Simulation summary

TlGa2AlP4 (thallium gallium aluminum phosphide) (Pm) by PBE → directionally averaged hole effective mass (harmonic mean) 0.175 mₑ
hafnium germanate (P-4m2) by r2SCAN (remark: doubtful) → directionally averaged hole effective mass (harmonic mean) 1.601 mₑ
AlB5N6 (R3), at 2 GPa by GFN1-xTB (tight binding) → directionally averaged hole effective mass (harmonic mean) 1.043 mₑ
Zr2As3PS12 (Pm) by PBEsol → directionally averaged hole effective mass (harmonic mean) 0.874 mₑ
HfSnO4 (P-4m2), at 3 GPa by revTPSS → directionally averaged hole effective mass (harmonic mean) 1.507 mₑ
ZrPtS4 (zirconium platinum sulfide) (P2/m), -4.5% uniaxial strain along [010], other dimensions held by PBEsol (remark: doubtful) → directionally averaged hole effective mass (harmonic mean) 0.507 mₑ
ordered Si0.5Ge2.5N4 (Pm), +1.5% biaxial strain in the (001) plane, other dimensions held by PBEsol (remark: doubtful) → directionally averaged hole effective mass (harmonic mean) 1.540 mₑ
tetragonal BaO2 (I4/mmm), +5.4% shear strain between [001] and [100] by PBE → directionally averaged hole effective mass (harmonic mean) 2.890 mₑ, strain-induced change in total energy 4.400 meV per atom, shearing stress 1.544 GPa